At the DFT-HSE06 level, a pair made of an aluminum substitutional on boron and an aluminum substitutional on boron in h-boron nitride (P6$_{3}$/mmc, no. 194) (at the measured lattice, charge +1, spin 1/2, about C2 symmetry, nucleus: B with 3 N at 1.41 to 1.43 Å, 1.41 Å from the atom with the most spin) shows a ¹¹B quadrupolar coupling constant C$_{Q}$ of 3.87 MHz, an asymmetry parameter η of 0.15, a local spin population from Voronoi analysis of -0.002 electrons, a l = 0 projected spin population in the atom's PAW sphere of -0.005 electrons and a p-projected spin magnetization within the atom's PAW sphere of -0.012 electrons.